Calculated properties

We ran DFT-HSE06 on the (Liᵢ + Li_Ga) complex in wurtzite GaN (space group P6₃mc, no. 186) (in its lowest form at each charge) (remark: not checked against measurements) and found that its lowest principal value of the elastic dipole (positive if it expands the crystal) (charge -1, Fermi level at the valence band top) is 3.6 eV, its middle principal value of the elastic dipole (positive if it expands the crystal) (charge -1, Fermi level at the valence band top) is 4.0 eV and its highest principal value of the elastic dipole (positive if it expands the crystal) (charge -1, Fermi level at the valence band top) is 6.6 eV. We ran DFT-HSE06 on a Sn_Al center in ordered Sc₀.₁₂₅Al₀.₈₇₅N (space group Cm, no. 8) (an ordered alloy, on the 2a site with 4 N neighbours at a mean 1.91 Å) (remark: a charge may not be stable; the host's gap may be too narrow; this method missed its lab check) and found that its transition level below conduction band (-1/-2) is 0.15 eV. We ran B3LYP-D4/C-PCM on the third transition state in the aqueous cleavage of the Si-O bond of Si(OH)3-OSi(CH3)3 (a cluster model of a silylated oxide or low-k film) by HF with H3O⁺ (3 further explicit waters, etchant at 1 mol/L, its parts already together, associative path; at this point: H transfer) and found that its Si-O distance (bond to the leaving group) is 1.869 Å and its magnitude of the imaginary frequency is 303 cm-1. When HCHO(ads) → CH₂(ads) + O(ads) on Ru(0001) at a CO precoverage of 9.8 nm⁻² (1.02 nm² cell) is calculated with RPBE//rev-vdW-DF2 (remark: any barrier to entering the layer is left out), the energy of the transition state relative to the gas-phase reactant is 1.23 eV. When the (Si_Al + Mg_Al) complex in theta-Al₂O₃ (space group C2/m, no. 12) (charge -1, spin 1/2, on the Al site with 4 O at a mean 1.77 Å and the Al site with 6 O at a mean 1.93 Å, about C1 symmetry, nucleus: Mg with 6 O at 2.00 to 2.13 Å, part of the defect, 3.36 Å from the atom with the most spin) is calculated with DD-PBE0 on HSE06 geometries (remark: this charge is never the stable one; the isotropic part lacks core polarization), the isotropic ²⁵Mg hyperfine coupling a is -0.05 MHz and the axial ²⁵Mg hyperfine coupling b (A∥ = a + 2b) is -0.05 MHz. We ran RPBE ΔSCF on r2SCAN+rVV10 geometries on a surface Rh atom (bonded to 9 Rh, and to W of the adsorbate; 0.1 Å below the adsorbate-free surface's top heavy atom) beside intact adsorbed WCl5 on uncovered (111) face of rhodium (coverage 1.01 per nm²) (remark: its lab check passed, but had no case like this; includes a rearrangement of the slab; may be in another magnetic state; at best metastable, as a reacted form is lower) and found that its core-level Rh 3d5/2 binding energy (from the Fermi level, calibrated to one measured line) is 307.04 eV and its core-level Rh 3d5/2 binding-energy shift (relative to the substrate's own line) is -0.18 eV. We ran DD-RSH-CAM on a Bi_Cd center in wurtzite CdS (space group P6₃mc, no. 186) (remark: a charge may not be stable) and found that its zero phonon line (electron capture at charge +2) is 2.53 eV, its relaxation energy (electron capture at charge +2) is 0.38 eV, its mean phonon energy (electron capture at charge +2) is 36 meV, its lower bound on the Huang Rhys factor (electron capture at charge +2) is 10.4, its classical barrier to nonradiative capture (electron capture at charge +2) is 3.04 eV and its emission peak if radiative (electron capture at charge +2) is 2.15 eV. When AlN (P63mc) with Te on 6.25% of the N sites (3.0×10²¹ cm⁻³) (periodic array of neutral dopants, at the undoped r2SCAN lattice, no spin-orbit coupling) is calculated with TASK on r2SCAN geometries (remark: not checked against measurements; the structure may be peculiar to so small a cell), the calculated mean energy of the majority-spin Te p level in the gap (above the valence band edge) is 1.00 eV, the calculated bottom of the majority-spin Te p level in the gap (above the valence band edge) is 0.81 eV, the calculated top of the majority-spin Te p level in the gap (above the valence band edge) is 1.38 eV, the filling of the majority-spin Te p level in the gap is 100 % and the share on Te of the majority-spin Te p level in the gap is 48 %. We ran harmonic transition-state theory on r2SCAN+rVV10//rev-vdW-DF2 on the reaction AlCpI* → Al(Cp)* + I* on Al/Cu-terminated θ-CuAl2(101) (remark: the same calculation in rev-vdW-DF2 missed its lab check on barriers) and found that its log10 of the forward rate constant in s⁻¹ (200 °C) is 10.2, its log10 of the forward rate constant in s⁻¹ (300 °C) is 10.6, its log10 of the forward rate constant in s⁻¹ (400 °C) is 10.9 and its log10 of the backward rate constant in s⁻¹ (300 °C, per site at unit coverages) is 7.2. We ran r2SCAN on r2SCAN+rVV10 geometries on intact adsorbed SiH3(NMe2) on HfO₂(1̄11) (monoclinic, hydroxylated, 2.3 terminal OH nm⁻² + 2.3 bridging OH nm⁻²) (coverage 0.76 per nm²) and found that its shift of the vacuum level by the adsorbate (relative to the adsorbate-free surface) is -0.19 eV. We ran harmonic transition-state theory on RPBE//rev-vdW-DF2 on N₂H₄(ads) → NH₂NH(ads) + H(ads) on Ir(111) at a PF₃ precoverage of 2.9 nm⁻² (1.03 nm² cell) and found that its log10 of the forward rate constant in s⁻¹ (200 °C) is 5.6, its log10 of the forward rate constant in s⁻¹ (300 °C) is 6.8, its log10 of the forward rate constant in s⁻¹ (400 °C) is 7.7 and its log10 of the backward rate constant in s⁻¹ (300 °C, per site at unit coverages) is 5.3. We ran rev-vdW-DF2 on SiCl₄ on CH₃-covered, Si-terminated NbSi₂(101̄2) (CH₃ coverage 6.5 nm⁻²) (1.53 nm² cell) (remark: this method missed its lab check on clean surfaces; the surface itself rearranges; may include a further rebuilding of the surface) and found that its adsorption energy (negative if bound) is -0.36 eV and its change in adsorption energy from the clean surface (positive if weaker) is 0.04 eV. When the reaction [Pt(OH)₄(H₂O)₂] + C₃H₄O₄ ⇌ [Pt(C₃H₂O₄)(OH)₂(H₂O)₂] + 2 H₂O in aqueous solution (ligand, in any protonation state: malonate) is calculated with PBE0-D3(BJ)/SMD//B3LYP-D4 with 12 explicit outer waters (remark: not checked against measurements, and ωB97M-V/SMD's mean absolute error on binding constants is 2.5 log units), the log10 of the equilibrium constant at 25 °C is 9.6. When a v_S center in cubic ZnS (net spin 0 μB at charge 0 and 1 μB at charge -1) is calculated with DFT-HSE06 (remark: such barriers missed their lab check, and real ones can be far lower), the classical capture barrier from the configuration-coordinate curves (electron capture at charge 0) is 0.09 eV. We ran G0W0@ωB97X-D3(BJ)//ωB97X-D3(BJ) on gaseous GeCl3(OAc) (name: (acetato)trichlorogermane) and found that its binding energy of occupied level 13 (counted from the highest, with levels of like energy grouped) is 16.8 eV, its binding energy of occupied level 14 (counted from the highest, with levels of like energy grouped) is 17.3 eV and its binding energy of occupied level 15 (counted from the highest, with levels of like energy grouped) is 17.8 eV. When the reaction of H₃O⁺(aq) with the InN model cluster InCl₂(H₂O)-NHIn(OH)₂(H₂O) that hydrolyzes the In–N bond (3 further explicit waters, etchant at 1 mol/L, hydrolysis) is calculated with ωB97M-V/SMD//B3LYP-D4 (remark: this method missed its lab check; the change with temperature is unreliable; the metal has fewer neighbors than in many solids, so may react far more easily than its film; the metal may hold too few waters; ωB97M-V's barriers on metals are below measured ones; forms with a further bridge, which can be much lower, were left out), the Gibbs energy barrier at 80 °C (largest rise from the reactants or any minimum reached first) is 70.7 kJ/mol, the log10 of the Eyring rate per bond in s⁻¹ (80 °C, 1 mol/L of etchant) is 2.4, the Gibbs energy barrier at 160 °C (largest rise from the reactants or any minimum reached first) is 72.5 kJ/mol and the log10 of the Eyring rate per bond in s⁻¹ (160 °C, 1 mol/L of etchant) is 4.2.